DFT results

SnVS<sub>2</sub>Se<sub>2</sub> (P-3m1, no. 164) by rVV10+SOC => net moment 0.2 μB per atom
Y<sub>4</sub>SeTe<sub>5</sub> (C2/m, no. 12), biaxially strained by -2.4% in the (010) plane by GGA-PBEsol => theoretical band gap 0.0 eV
Sn<sub>5</sub>SSe<sub>9</sub> (P3m1, no. 156) by r2SCAN+D3(BJ) => hole mass (harmonic mean over directions) 0.587 m_e, shear modulus (Hill average) 20.06 GPa, Young's modulus (Hill average) 49.90 GPa, elastic constant C11 113.2 GPa, elastic constant C12 30.33 GPa
Zr<sub>3</sub>IrCu<sub>2</sub>Al<sub>3</sub> (P-62m, no. 189), P = 12 GPa by MACE-MPA-0 (machine-learned potential) => volume 16 Å³ per atom
PuGe3 (Pm-3m) by r²SCAN (remark: not the ground state) => volume 19 Å³ per atom
zircon-type scandium orthophosphate by r²SCAN (remark: doubtful) => mean electron mass 2.79 electron masses
Ba<sub>3</sub>SrNb<sub>2</sub>O<sub>9</sub> (P6<sub>3</sub>/mmc, no. 194), +3% biaxial strain in (0001), no Poisson relaxation by PBE0@PBE => theoretical smallest direct gap 5.910 eV
BaRa2Al3Si3H3 (R3) by GGA-PBEsol => bulk modulus 52 GPa
C7H6FN3O4S2 (P1) by r2SCAN+D3(BJ)-ATM => energy of formation -0.4 eV per atom
Si<sub>2</sub>H<sub>4</sub>O<sub>2</sub>SSe (Pc, no. 7), P = 1 GPa by HSE06+D3 => volume 14 Å³ per atom
GaSbO4 (C2/m), +2.25% shear strain between [010] and [001] by HSE06 => theoretical band gap 3.2 eV
TiWCo5RhAl4 (Pmmm) by optPBE-vdW => density of states within about 0.4 eV of the Fermi level 0.687 states/eV per atom, spin polarisation near the Fermi level 3.22 %, largest spin moment on one atom 0.652 μB